First-principles data

4H-SiC, pair made of vanadium substituting for Si and a Si antisite on the C site, 4H polytype, charge 0, spin 1/2, on the quasi-cubic site of C and the quasi-cubic site of Si, about C1 symmetry, nucleus: V with 4 C at 1.90 to 2.40 Å and 2 Si at 2.28 to 2.61 Å, part of the defect and with the most spin
functional: r2SCAN on HSE06 geometries
remark: transition-metal guests' couplings missed their lab check; the orbital term is left out, and may be large
A_iso(⁵¹V): -1.35 MHz
⁵¹V anisotropic hyperfine coupling constant b (A_∥ = A_iso + 2b): -71.6 MHz